Calculated properties

Calculations on Fm-3m Al(111) on C2/m Lu2Si2O7(010), fit 3 with r2SCAN+rVV10 (remark: this method failed a lab check: work of separation) yield an ideal work of separation (W_sep) of 1.09 J m⁻².
Calculations on a La2Si2O7(100) (P21/c)/BaTe2(100) (I4/mcm) stack with r2SCAN+rVV10 yield an ideal work of separation (W_sep) of 0.467 J m⁻², a shortest nearest-neighbor distance across the interface of 2.64 angstrom and an interface dipole potential step ΔV of -0.929 eV.
With r2SCAN+rVV10, we obtain for a K2S3(010) (Cmc21)/CdSe(11-20) (P63mc) stack an ideal work of separation (W_sep) of 0.484 J m⁻², a shortest nearest-neighbor distance across the interface of 2.59 angstrom and an interface dipole potential step ΔV of -2.14 eV.
With r2SCAN+rVV10 with HSE06 band edges, we obtain for Ir(111)/ML SnS (remark: the sheet didn't stay whole; this method failed a lab check: a barrier's change between two contacts, against spectra) an n-type Schottky barrier of 0.950 eV and a p-type Schottky barrier of 1.19 eV.
Calculations on LaOBr(001) (P4/nmm) on top of KNdTe2(10-14) (R-3m) with r2SCAN+rVV10 with HSE06 band edges (remark: 4f levels left out) yield a valence band offset of LaOBr with respect to KNdTe2 of -3.12 eV and a conduction band offset of LaOBr with respect to KNdTe2 of 0.317 eV.
With r2SCAN+rVV10, we obtain for a ZrRu(111) (Pm-3m)/KErS2(0001) (R-3m) stack (remark: this method failed a lab check: work of separation) an ideal work of separation (W_sep) of 0.360 J m⁻².
With HSE06, we obtain for ordered InSb0.5P0.5 (I-42d, #122) a theoretical minimum direct energy gap of 0.76 eV and a theoretical E_g^SOC of 0.64 eV.
With r²SCAN, we obtain for a film of YAs on BP(110) an interface energy of 1.91 J m⁻².
With r2SCAN+rVV10, we obtain for a Ba2SnO4(001) (I4/mmm)/NbFeSb(100) (F-43m) stack an ideal work of separation (W_sep) of 1.47 J m⁻², a shortest nearest-neighbor distance across the interface of 1.82 angstrom and an interface dipole potential step ΔV of -2.12 eV.
Calculations on a PbS(110) (Fm-3m)/B6As(10-11) (R-3m) stack with r2SCAN+rVV10 yield an ideal work of separation (W_sep) of 1.76 J m⁻², a shortest nearest-neighbor distance across the interface of 1.87 angstrom and an interface dipole potential step ΔV of -1.49 eV.
With r2SCAN+rVV10, we obtain for a TbHg(100) (Pm-3m)/InGaAs2(001) (P-4m2) [zincblende (100)] stack (remark: this method failed a lab check: work of separation) an ideal work of separation (W_sep) of 2.65 J m⁻².
Calculations on a Na(110) (Im-3m)/Cs2ZrCl6(110) (Fm-3m) stack with r2SCAN+rVV10 yield a shortest nearest-neighbor distance across the interface of 2.80 angstrom and an interface dipole potential step ΔV of -0.706 eV.
With r2SCAN+rVV10, we obtain for a MgTe2O5(001) (Pbcn)/CuGaS2(110) (I-42d) stack an ideal work of separation (W_sep) of 0.497 J m⁻², a shortest nearest-neighbor distance across the interface of 1.98 angstrom and an interface dipole potential step ΔV of -1.45 eV.
With r2SCAN+rVV10 with HSE06 band edges, we obtain for SnF4(001) (I4/mmm) on top of ZnSe(100) (F-43m) a valence band offset of SnF4 with respect to ZnSe of -5.57 eV and a conduction band offset of SnF4 with respect to ZnSe of -2.36 eV.
Calculations on a Ta(110) (Im-3m)/InSe(0001) (R3m) stack, fit 2 with r2SCAN+rVV10 yield a shortest nearest-neighbor distance across the interface of 2.52 angstrom and an interface dipole potential step ΔV of -0.257 eV.
With r2SCAN+rVV10, we obtain for a BaZrO3(100) (Pm-3m)/Ba2ZnN2(001) (I4/mmm) stack an ideal work of separation (W_sep) of 2.95 J m⁻², a shortest nearest-neighbor distance across the interface of 2.18 angstrom and an interface dipole potential step ΔV of 2.55 eV.